formula  space group  system  method  remark  result
rhombohedral Ca₄MnO₅  R3̄m  temperature: 300, grain: 50, mass of: Mn, mass: 40.1  Boltzmann equation in r2SCAN, with Mn's mass set to 40.1  without scattering by spins  average lattice thermal conductivity at 300 K (BTE, r2SCAN) with the atomic mass of one element changed 6.44 W/m-K; maximum directional κ_L at 300 K from the r2SCAN phonon Boltzmann transport equation with one element's mass modified 7.12 W/m-K; r2SCAN BTE phonon thermal conductivity κ_ph in the direction of poorest heat conduction at 300 K, with one element assigned a different mass 5.10 W/m-K; ratio of κ_ph along the most conductive direction to that along the least conductive at 300 K with one element assigned a different mass (Boltzmann transport, r²SCAN meta-GGA) 1.39; isotopically pure average lattice thermal conductivity at 300 K (r2SCAN, BTE, one element's mass changed) 6.53 W/m-K; a-axis lattice thermal conductivity κ_lat at 300 K with mass substitution on one element (r2SCAN, phonon BTE) 7.12 W/m-K
orthorhombic Cu₂CdGeSe₂S₂  Pmn2₁  temperature: 300, mass of: Cd, mass: 65.4  Boltzmann equation in r2SCAN, with Cd's mass set to 65.4  -  average lattice thermal conductivity at 300 K (BTE, r2SCAN) with the atomic mass of one element changed 3.41 W/m-K; maximum directional κ_L at 300 K from the r2SCAN phonon Boltzmann transport equation with one element's mass modified 3.70 W/m-K; r2SCAN BTE phonon thermal conductivity κ_ph in the direction of poorest heat conduction at 300 K, with one element assigned a different mass 2.83 W/m-K; ratio of κ_ph along the most conductive direction to that along the least conductive at 300 K with one element assigned a different mass (Boltzmann transport, r²SCAN meta-GGA) 1.31; isotopically pure average lattice thermal conductivity at 300 K (r2SCAN, BTE, one element's mass changed) 3.43 W/m-K; mean phonon Γ/ω at 300 K (r2SCAN BTE, atomic mass of one species altered) 2.89 %
tetragonal ZnInAlS₄  I4̄  temperature: 300, mass of: Zn, mass: 107.9  Boltzmann equation in r2SCAN+rVV10, with Zn's mass set to 107.9  -  average lattice thermal conductivity at 300 K (BTE, r2SCAN) with the atomic mass of one element changed 9.78 W/m-K; maximum directional κ_L at 300 K from the r2SCAN phonon Boltzmann transport equation with one element's mass modified 10.70 W/m-K; r2SCAN BTE phonon thermal conductivity κ_ph in the direction of poorest heat conduction at 300 K, with one element assigned a different mass 9.33 W/m-K; ratio of κ_ph along the most conductive direction to that along the least conductive at 300 K with one element assigned a different mass (Boltzmann transport, r²SCAN meta-GGA) 1.15; isotopically pure average lattice thermal conductivity at 300 K (r2SCAN, BTE, one element's mass changed) 10.11 W/m-K; mean phonon Γ/ω at 300 K (r2SCAN BTE, atomic mass of one species altered) 1.25 %
orthorhombic SiTe  Cmc2₁  temperature: 300, mass of: Si, mass: 72.6  Boltzmann equation in r2SCAN+D4, with Si's mass set to 72.6  -  average lattice thermal conductivity at 300 K (BTE, r2SCAN) with the atomic mass of one element changed 8.82 W/m-K; maximum directional κ_L at 300 K from the r2SCAN phonon Boltzmann transport equation with one element's mass modified 12.65 W/m-K; r2SCAN BTE phonon thermal conductivity κ_ph in the direction of poorest heat conduction at 300 K, with one element assigned a different mass 1.20 W/m-K; ratio of κ_ph along the most conductive direction to that along the least conductive at 300 K with one element assigned a different mass (Boltzmann transport, r²SCAN meta-GGA) 10.56; isotopically pure average lattice thermal conductivity at 300 K (r2SCAN, BTE, one element's mass changed) 9.06 W/m-K; mean phonon Γ/ω at 300 K (r2SCAN BTE, atomic mass of one species altered) 0.81 %
rhombohedral ZnInAsTe  R3m  temperature: 300, mass of: In, mass: 65.4  Boltzmann equation in r2SCAN+rVV10, with In's mass set to 65.4  -  average lattice thermal conductivity at 300 K (BTE, r2SCAN) with the atomic mass of one element changed 11.42 W/m-K; maximum directional κ_L at 300 K from the r2SCAN phonon Boltzmann transport equation with one element's mass modified 11.98 W/m-K; r2SCAN BTE phonon thermal conductivity κ_ph in the direction of poorest heat conduction at 300 K, with one element assigned a different mass 10.29 W/m-K; ratio of κ_ph along the most conductive direction to that along the least conductive at 300 K with one element assigned a different mass (Boltzmann transport, r²SCAN meta-GGA) 1.16; isotopically pure average lattice thermal conductivity at 300 K (r2SCAN, BTE, one element's mass changed) 11.63 W/m-K; mean phonon Γ/ω at 300 K (r2SCAN BTE, atomic mass of one species altered) 1.19 %
Ca2ZrO4  Pbam  temperature: 300, mass of: Ca, mass: 137.3  Boltzmann equation in r2SCAN, with Ca's mass set to 137.3  -  average lattice thermal conductivity at 300 K (BTE, r2SCAN) with the atomic mass of one element changed 7.18 W/m-K; maximum directional κ_L at 300 K from the r2SCAN phonon Boltzmann transport equation with one element's mass modified 10.05 W/m-K; r2SCAN BTE phonon thermal conductivity κ_ph in the direction of poorest heat conduction at 300 K, with one element assigned a different mass 5.68 W/m-K; ratio of κ_ph along the most conductive direction to that along the least conductive at 300 K with one element assigned a different mass (Boltzmann transport, r²SCAN meta-GGA) 1.77; isotopically pure average lattice thermal conductivity at 300 K (r2SCAN, BTE, one element's mass changed) 7.29 W/m-K; mean phonon Γ/ω at 300 K (r2SCAN BTE, atomic mass of one species altered) 2.49 %
ZnSc2S4  Fd-3m  temperature: 300, grain: 20, mass of: Sc, mass: 27.0  Boltzmann equation in r2SCAN, with Sc's mass set to 27  -  average lattice thermal conductivity at 300 K (BTE, r2SCAN) with the atomic mass of one element changed 9.57 W/m-K; maximum directional κ_L at 300 K from the r2SCAN phonon Boltzmann transport equation with one element's mass modified 9.57 W/m-K; r2SCAN BTE phonon thermal conductivity κ_ph in the direction of poorest heat conduction at 300 K, with one element assigned a different mass 9.57 W/m-K; ratio of κ_ph along the most conductive direction to that along the least conductive at 300 K with one element assigned a different mass (Boltzmann transport, r²SCAN meta-GGA) 1.00; isotopically pure average lattice thermal conductivity at 300 K (r2SCAN, BTE, one element's mass changed) 9.69 W/m-K; mean phonon Γ/ω at 300 K (r2SCAN BTE, atomic mass of one species altered) 1.37 %
CdZnTeSe  R3m  temperature: 300, mass of: Zn, mass: 112.4  Boltzmann equation in r2SCAN+rVV10, with Zn's mass set to 112.4  -  average lattice thermal conductivity at 300 K (BTE, r2SCAN) with the atomic mass of one element changed 6.91 W/m-K; maximum directional κ_L at 300 K from the r2SCAN phonon Boltzmann transport equation with one element's mass modified 7.01 W/m-K; r2SCAN BTE phonon thermal conductivity κ_ph in the direction of poorest heat conduction at 300 K, with one element assigned a different mass 6.71 W/m-K; ratio of κ_ph along the most conductive direction to that along the least conductive at 300 K with one element assigned a different mass (Boltzmann transport, r²SCAN meta-GGA) 1.04; isotopically pure average lattice thermal conductivity at 300 K (r2SCAN, BTE, one element's mass changed) 7.04 W/m-K; mean phonon Γ/ω at 300 K (r2SCAN BTE, atomic mass of one species altered) 2.16 %
chalcopyrite CuAlSe2  I-42d  temperature: 300, mass of: Al, mass: 69.7  Boltzmann equation in r2SCAN, with Al's mass set to 69.7  -  average lattice thermal conductivity at 300 K (BTE, r2SCAN) with the atomic mass of one element changed 7.13 W/m-K; maximum directional κ_L at 300 K from the r2SCAN phonon Boltzmann transport equation with one element's mass modified 7.69 W/m-K; r2SCAN BTE phonon thermal conductivity κ_ph in the direction of poorest heat conduction at 300 K, with one element assigned a different mass 6.85 W/m-K; ratio of κ_ph along the most conductive direction to that along the least conductive at 300 K with one element assigned a different mass (Boltzmann transport, r²SCAN meta-GGA) 1.12; isotopically pure average lattice thermal conductivity at 300 K (r2SCAN, BTE, one element's mass changed) 7.18 W/m-K; mean phonon Γ/ω at 300 K (r2SCAN BTE, atomic mass of one species altered) 1.78 %
rhombohedral ordered In₁.₅Al₀.₅O₃  R3  temperature: 300, mass of: In, mass: 27.0  Boltzmann equation in r2SCAN, with In's mass set to 27  -  average lattice thermal conductivity at 300 K (BTE, r2SCAN) with the atomic mass of one element changed 14.52 W/m-K; maximum directional κ_L at 300 K from the r2SCAN phonon Boltzmann transport equation with one element's mass modified 15.03 W/m-K; r2SCAN BTE phonon thermal conductivity κ_ph in the direction of poorest heat conduction at 300 K, with one element assigned a different mass 13.50 W/m-K; ratio of κ_ph along the most conductive direction to that along the least conductive at 300 K with one element assigned a different mass (Boltzmann transport, r²SCAN meta-GGA) 1.11; isotopically pure average lattice thermal conductivity at 300 K (r2SCAN, BTE, one element's mass changed) 14.53 W/m-K; mean phonon Γ/ω at 300 K (r2SCAN BTE, atomic mass of one species altered) 1.35 %
Ga2GeTe  I-42d  temperature: 300, mass of: Ge, mass: 118.7  Boltzmann equation in r2SCAN, with Ge's mass set to 118.7  -  average lattice thermal conductivity at 300 K (BTE, r2SCAN) with the atomic mass of one element changed 10.45 W/m-K; maximum directional κ_L at 300 K from the r2SCAN phonon Boltzmann transport equation with one element's mass modified 10.80 W/m-K; r2SCAN BTE phonon thermal conductivity κ_ph in the direction of poorest heat conduction at 300 K, with one element assigned a different mass 9.76 W/m-K; ratio of κ_ph along the most conductive direction to that along the least conductive at 300 K with one element assigned a different mass (Boltzmann transport, r²SCAN meta-GGA) 1.11; isotopically pure average lattice thermal conductivity at 300 K (r2SCAN, BTE, one element's mass changed) 10.79 W/m-K; mean phonon Γ/ω at 300 K (r2SCAN BTE, atomic mass of one species altered) 0.80 %
hexagonal Ba₃Co(CN)₃  P6₃/m  temperature: 300, mass of: Co, mass: 192.2  Boltzmann equation in r2SCAN, with Co's mass set to 192.2  -  average lattice thermal conductivity at 300 K (BTE, r2SCAN) with the atomic mass of one element changed 2.97 W/m-K; maximum directional κ_L at 300 K from the r2SCAN phonon Boltzmann transport equation with one element's mass modified 4.08 W/m-K; r2SCAN BTE phonon thermal conductivity κ_ph in the direction of poorest heat conduction at 300 K, with one element assigned a different mass 2.42 W/m-K; ratio of κ_ph along the most conductive direction to that along the least conductive at 300 K with one element assigned a different mass (Boltzmann transport, r²SCAN meta-GGA) 1.69; isotopically pure average lattice thermal conductivity at 300 K (r2SCAN, BTE, one element's mass changed) 2.98 W/m-K; mean phonon Γ/ω at 300 K (r2SCAN BTE, atomic mass of one species altered) 3.17 %